Calculated properties

Crystal  Space group  Case  Method  Result
intermetallic Fe8PtNi  P3m1  -  PET-OMat-S (machine-learned potential)  C44 41.39 GPa; Voigt-Reuss-Hill Poisson ratio ν_VRH 0.310; longitudinal sound velocity vl (polycrystalline) 4.968 km/s; S-wave velocity of the polycrystalline material 2.607 km/s; Debye characteristic temperature from elastic data 383.7 K
intermetallic Sc4MoIr3  I4/mmm  -  DFT-PBEsol  compression modulus 161 GPa
C2H6Cd  P2_1/c  +6.75% shear strain between [010] and [100]  rVV10  electron effective mass 0.91 m_0
Co2Si  P-62m  -  optB86b-vdW+SOC  average DOS within approximately ±0.2 eV of the Fermi level 1.360 states/eV per atom; maximum local spin moment 0.764 μ_B; largest single-atom μ_orb (magnitude) 0.047 μ_B
ordered Cd0.8Hg0.2O  C2/m  +1.2% biaxial strain in the (001) plane  DFT-PBEsol  theoretical band gap 0.00 eV
Al3GaP2Sb2  Amm2  -  r2SCAN+D3(BJ)  lowest ω_opt(Γ) (< 0 if imaginary) 52.47 cm^-1
tetragonal lanthanum orthovanadate  -  +1.5% biaxial strain in the (001) plane  DFT-PBEsol  strain energy per atom 3.493 meV/atom; average in-plane stress (tensile positive) 2.671 GPa
intermetallic Fe3GaCd2  P4/mmm  -  DFT-PBEsol  lowest ω_opt(Γ) (< 0 if imaginary) 73.56 cm^-1